[DFT (PBEsol)] Cu2ZnGaTe4 [C2]: density of states N(E) averaged over approximately E_F ± 0.4 eV = 0.411 states/eV per atom, ΔE relative to the I-42m configuration = -1.333 meV/atom